Simulation summary

derived from AMSET without the carriers' screening of phonons (r2SCAN's bands fitted to HSE06's, with spin-orbit coupling), and from the phonons' Boltzmann equation (r2SCAN+rVV10) predicts that AlCdCuTe3 (space group #8) has a maximum figure of merit zT under electron doping at 300 K based on the computed lattice thermal conductivity of 0.02.